Calculated properties

formula & functional & log10 of the free hole concentration p in cm⁻³ & common logarithm of the compensating charge per cubic centimetre & supersaturation Δμ [eV] \\
\hline
4H-SiC grown at T = 2050 °C with anion share 1 and doped with Al to 10^20.1 cm^-3 & HSE06 defect energies in mass action & 19.06 & 17.07 & -0.0332 \\